DFT results

Formula & Space group & Case & Functional & Remark & Result \\
\hline
the aqueous cleavage of the Si-N bond of Si(OH)3-NHSiH3 (a cluster model of silicon nitride) by H3PO4 & - & 4 further explicit waters, etchant at 1 mol/L, associative path & LC-ωPBE-D3(BJ)/SMD//B3LYP-D4 & this method missed its lab check & Gibbs free energy of the reactant complex relative to the separated reactants at 25 °C 23.8 kJ mol⁻¹; G(TS1) − G(separated reactants) for Si–O formation at 25 °C 40.2 kJ mol⁻¹; free energy ΔG of the reaction intermediate referenced to infinitely separated reactants (adduct, 25 °C) 7.0 kJ mol⁻¹; G$_{rel}$(TS2) at 25 °C (Si–N bond rupture, isolated reactants = 0) 24.5 kJ mol⁻¹; Gibbs free energy of the product complex relative to the separated reactants at 25 °C -35.1 kJ mol⁻¹ \\
reaction Al(CH$_{3}$)$_{3}$* → Al(CH$_{3}$)$_{2}$* + CH$_{3}$* on Al/Ni-terminated NiAl(110) precovered with 2.1 PF$_{3}$ per nm² & - & 0.94 nm² surface supercell & harmonic transition-state theory on RPBE//rev-vdW-DF2 & may be too fast, as any rise to the separated fragments isn't counted & log10 of the reactive sticking probability at 300 °C, assuming no blocking by the layer -12.0 \\
O vacancy near the interface of SiO$_{2}$ on 4H-SiC, polar (0001)/(000-1) faces & - & 3.1 Å into the amorphous SiO2 from interface 1, the Si face, (0001), of 4H-SiC against SiO2, total charge 0, reaction: Si-Si + a free H atom → Si• + H-Si, or a bridge of H & LC-ωPBE + transition-state theory with a kT/h prefactor & one path at one site in one model; the reactants have a lower arrangement; not checked against measurements & base-10 logarithm of the zero-point-corrected forward rate in s⁻¹ at 125 °C -2.4; base-10 logarithm of the zero-point-corrected forward rate in s⁻¹ at 400 °C 4.1 \\
zinc-blende GaAs & - & ($\mathrm{V_{As}}$–$\mathrm{B_{Ga}}$) defect complex, spin state with total moment 0 μB for defect charge +1 and 1 μB for defect charge 0, metastable form of the defect at charge 0 & HISS & such barriers missed their lab check, and real ones can be far lower & Marcus-theory energy barrier to hole capture, initial charge 0 1.23 eV \\
beta-Ga$_{2}$O$_{3}$ & - & ($\mathrm{C_{O}}$–$\mathrm{Be_{Ga}}$) defect complex, lowest formation energy configuration for each q & DFT (r2SCAN) & not checked against measurements & lowest eigenvalue of the elastic dipole tensor in charge state +3, with the Fermi level at the VBM (positive for lattice expansion) -4.0 eV; intermediate principal value of the elastic dipole tensor (positive = expansive) for charge state +3, Fermi level at the VBM 4.7 eV; largest elastic dipole eigenvalue at charge +3, Fermi energy at the valence-band maximum (positive if the lattice expands) 20.9 eV \\
vitreous As$_{2}$Se$_{3}$ & - & reaction As-Se + HCl → As-Cl + H-Se of one molecule with one As-Se bond, one site selected for a low-lying transition state and product, d(As–Se) = 2.43 Å, ∠As–Se–As = 88°, attacked As with 3 Se neighbors, leaving Se with 2 As & r2SCAN+rVV10 & a learned potential made the glass; the highest of 2 saddles; a higher saddle may lie on the way & ZPE(TS) − ZPE(free gas) − ZPE(empty glass) -0.01 eV \\
alpha-Al2O3 & R-3c & C on O's site, net spin 0 μB at charge +4 and 1 μB at charge +3 & DD-r2SCAN + one-dimensional multiphonon theory with HSE06 coupling & it has rearranged away from the named sites; the same atoms are lower as another defect; an unsure charge correction; the repulsion is overstated; such values missed their lab check badly, and real capture can be far faster & direct multiphonon hole capture cross-section at 300 K, charge state +3 1.5e-22 cm² \\
amorphous In-Ga-Zn-O (In:Ga:Zn = 2:1:1) & - & O atom (neighbours Zn at 1.96 Å (which has 4 O), In at 2.12 Å (6 O), In at 2.22 Å (6 O), In at 2.32 Å (5 O); 2.15 Å from the defect) at an O vacancy (charge 0; the missing O was bonded to 3 In and 1 Zn; nearest metals In at 1.8 Å, Zn at 2.1 Å, In at 2.3 Å, In at 2.3 Å and Ga at 3.3 Å) & r2SCAN with a full core hole & such values missed their lab check; a learned potential made the glass & O K-edge absorption onset shift relative to the same atom without the defect -0.26 eV; O K-edge absorption centroid shift relative to the same atom without the defect 0.06 eV \\